Computed values

compound & symmetry & theory & ν of the strongest IR band [cm⁻¹] & IR intensity of the most intense mode [km/mol] & total intensity of the IR-active modes [km/mol] & highest polar LO phonon frequency [cm⁻¹] \\
\hline
CuGaO2 & Pna21 & r2SCAN meta-GGA & 500 & 313 & 1866 & 711 \\
cesium palladium selenide Cs$_2$Pd$_3$Se$_4$ & Fmmm & r2SCAN+rVV10 and r2SCAN & 231 & 71.0 & 321 & 249 \\
Sr$_4$O$_3$F$_2$ & C2/m & r2SCAN meta-GGA & 243 & 1072 & 3929 & 471 \\
K2C3O3N3H & Cmcm & r2SCAN meta-GGA & 1454 & 2169 & 9164 & 3386 \\
Gd3MnAlS7 & P63 & r2SCAN and HSE06 & 176 & 868 & 6007 & 496 \\
barium niobium fluoride Ba$_3$NbF$_{10}$ & Cmcm & r2SCAN and HSE06 & 459 & 578 & 3646 & 553 \\
praseodymium zirconium oxide Pr$_2$Zr$_2$O$_7$ & Fd$\bar{3}$m & r2SCAN meta-GGA & 325 & 7543 & 13472 & 662 \\
calcium zinc oxide Ca$_3$ZnO$_4$ & Pmn2$_1$ & r2SCAN meta-GGA & 250 & 1456 & 4622 & 611 \\
LiFeP$_2$O$_7$ & P2$_1$ & r2SCAN+U and HSE06 & 1096 & 2026 & 9859 & 1257 \\
Nd3GaO6 & Cmc21 & r2SCAN meta-GGA & 307 & 1360 & 7708 & 658 \\
HoBi$_2$O$_4$Br & P4/mmm & r2SCAN meta-GGA & 269 & 4401 & 6926 & 542 \\
magnesium mercury selenide MgHg$_2$Se$_3$ & Imm2 & r2SCAN+rVV10 and r2SCAN & 280 & 251 & 1377 & 300 \\
Ba$_2$ZnSbN & P2$_1$/m & r2SCAN+rVV10 and r2SCAN & 556 & 1485 & 3813 & 614 \\
La$_4$N$_2$SeS$_2$ & C2/m & r2SCAN+rVV10 and r2SCAN & 442 & 2511 & 9337 & 593 \\
massicot (PbO) & - & r2SCAN+rVV10 and r2SCAN & 74 & 805 & 1800 & 534 \\
CsGd(CO$_3$)$_2$ & P$\bar{1}$ & r2SCAN and HSE06 & 1473 & 1386 & 7359 & 1596 \\